[r²SCAN] Sn segregated at the Σ5 (210)[001] symmetric tilt grain boundary in bcc Mo, 0.89 nm² per solute atom (remark: this method missed its lab check): solute segregation energy to the lowest-energy site from a substitutional site in bulk Mo (negative if bound) = -0.92 eV